{"compound": "Na5InSe4", "space_group": "Pbca", "system": "temperature: 300, mass of: Na, mass: 133.0", "method": "Boltzmann equation in r2SCAN+rVV10, with Na's mass set to 133", "mean fractional linewidth ⟨Γ/ω⟩ at room temperature from the phonon BTE (r2SCAN, one element assigned a different mass) [%]": 4.02, "relative coherence contribution to the lattice thermal conductivity at room temperature (BTE, r2SCAN, one element's mass changed) [%]": 28.23, "four-phonon contribution to the total scattering rate of heat-carrying phonons at room temperature with one element's mass modified (BTE, r2SCAN) [%]": 9.3, "phonon mean free path at 50% cumulative lattice thermal conductivity at room temperature (BTE, r2SCAN, one element's mass changed) [nm]": 32.5}
{"compound": "Gd3PS3", "space_group": "Pm-3m", "system": "temperature: 300, mass of: S, mass: 79.0", "method": "Boltzmann equation in r2SCAN, with S's mass set to 79", "mean fractional linewidth ⟨Γ/ω⟩ at room temperature from the phonon BTE (r2SCAN, one element assigned a different mass) [%]": 2.15, "relative coherence contribution to the lattice thermal conductivity at room temperature (BTE, r2SCAN, one element's mass changed) [%]": 2.27, "four-phonon contribution to the total scattering rate of heat-carrying phonons at room temperature with one element's mass modified (BTE, r2SCAN) [%]": 10.6, "phonon mean free path at 50% cumulative lattice thermal conductivity at room temperature (BTE, r2SCAN, one element's mass changed) [nm]": 35.1}